Calculated properties

When Nb2PS10 [P21212] is calculated with HSE06 (remark: or more), the m_h* in the heaviest direction (HSE06) is 50 m₀.
We ran HSE06 on AgOF [P-1] (remark: or more, without spin-orbit coupling) and found that its m_h* in the heaviest direction (HSE06) is 50 m₀.
When the silver zinc indium selenide AgZnInSe3 [Cm] is calculated with HSE06 (remark: or more), the m_h* in the heaviest direction (HSE06) is 50 m₀.
When the lead titanium oxide PbTi3O7 [P21/m] is calculated with HSE06 (remark: or more), the m_h* in the heaviest direction (HSE06) is 50 m₀ and the largest principal electron effective mass (HSE06) is 50 m₀.